When scheelite-type NaO$_4$I is calculated with PBE, the computed smallest direct gap is 1.913 eV.